RbLiSe (100) (space group P4/nmm, #129), film 11.4 angstroms in thickness
functional: SCAN
ionization energy: 4.14 eV